compound	symmetry	system	experiment	functional	remark	result
RbFeO<sub>2</sub>	P2<sub>1</sub>/c, monoclinic	-	-	the RPA on the spins' coupling (on r2SCAN+U's orbitals)	-	lead of parallel spins by the RPA -326 meV per magnetic atom
LiLa<sub>4</sub>MoTc<sub>2</sub>O<sub>12</sub>	P-1, triclinic	(112) surface plane	-	r²SCAN	-	surface energy 1.28 J/m²
Ca<sub>3</sub>Al<sub>2</sub>Si<sub>3</sub>O<sub>12</sub>	Ia-3d, cubic	-	density 3.5 g/cm³ (grossular garnet, specific gravity of mineral)	r²SCAN	-	density 3.60 g/cm³; energy above competing phases -28 meV/atom; cohesive energy 6.39 eV/atom
TiGeMoO<sub>6</sub>	P-42<sub>1</sub>m, tetragonal	-	-	HSE	-	largest atomic moment 1.07 μB; magnetisation 0.00 T; lead of parallel spins over the best other order -2 meV per magnetic atom
PbSn<sub>6</sub>GeS<sub>8</sub>	R3, rhombohedral	-	-	optB88-vdW	-	formation energy -0.50 eV per atom
Na<sub>3</sub>La<sub>9</sub>Gd<sub>4</sub>Ru<sub>4</sub>I<sub>20</sub>	P1, triclinic	-	-	r²SCAN	-	computed band gap 0.26 eV
NiTeSe<sub>5</sub>	P2<sub>1</sub>, monoclinic	-	-	r2SCAN+rVV10	-	magnetic moment 0.02 μB per atom
Sc<sub>4</sub>MgSi<sub>2</sub>	Ibam, orthorhombic	-	-	r²SCAN	the magnetic order is undecided	largest atomic moment 0.18 μB; magnetisation 0.00 T; size of the spin polarisation at Fermi level 0.00 %; lead of parallel spins over the best other order -1 meV per magnetic atom
Sr<sub>3</sub>PbS	Cmcm, orthorhombic	-	-	r²SCAN	the magnetic order is undecided	magnetic moment 0.10 μB per atom
BiI<sub>2</sub>F	P-3m1, trigonal	-	-	r2SCAN+rVV10	-	bulk modulus 45 GPa
GaTiSbO6	P42nm	(100) surface	-	r²SCAN	-	surface energy 1.20 J/m²
Fe2VO5	C2/c	-	-	HSE	-	computed band gap 1.34 eV